TiSi2C3 (Imm2) by HSE06 (remark: doubtful) -> harmonic average of the effective mass of holes over crystal directions 0.872 m0
stibnite antimony trisulfide (Pnma), two-dimensional (2D) nanosheet, 1-layer slab by r2SCAN+D3(BJ) -> harmonic average of the effective mass of holes over crystal directions 2.412 m0
ZrGe2O6 (P-31m) by r2SCAN+rVV10 -> harmonic average of the effective mass of holes over crystal directions 1.901 m0
beryllium zinc sulfide (BeZn4S5) (I-4m2) by mBEEF -> harmonic average of the effective mass of holes over crystal directions 0.475 m0
Ba2Zn4SiGe3O14 (Pm) by r²SCAN (remark: doubtful) -> harmonic average of the effective mass of holes over crystal directions 2.915 m0
Rb2TeSe2 (Cmc2_1) by r²SCAN -> harmonic average of the effective mass of holes over crystal directions 1.063 m0
Al3Sc6InGa2N12 (P-1) by PBEsol -> harmonic average of the effective mass of holes over crystal directions 0.630 m0, mixing energy relative to AlSc2InN4 and AlSc2GaN4 in the P2/m structure 6.588 meV per atom
Li2Hf3ZrN6 (Cm) by PBEsol (remark: doubtful: it relaxed to a cell whose proportions differ from the given one's by over 8%) -> harmonic average of the effective mass of holes over crystal directions 0.752 m0, mixing energy relative to LiHf2N3 and LiZr2N3 in the P-3m1 structure 0.358 meV per atom